Calculated properties

[PBEsol on rescaled r²SCAN geometries (VASP)] Ru (Fm-3m), Se on Ru's site at the intrinsic stacking fault on (111) (remark: not checked against measurements; the reference site may not be converged): E_seg at the site nearest the fault plane, negative for binding = 0.605 eV, segregation energy at the lowest-energy site near the fault (negative = bound) = -0.017 eV